MgInAlO4 in R3m; PBEsol; lowest Γ-point phonon frequency excluding acoustic modes (imaginary reported as negative) 117.4 cm-1; direction-averaged optical dielectric constant 3.642; directionally averaged lattice thermal conductivity κL at 300 K 24.12 W/(m·K); basal-plane (⊥ c) lattice thermal conductivity at T = 300 K 27.64 W/(m·K); c-axis κ_lat at 300 K 17.09 W/(m·K); isotopically pure lattice thermal conductivity κ_pure at 300 K, averaged over x, y and z 24.28 W/(m·K)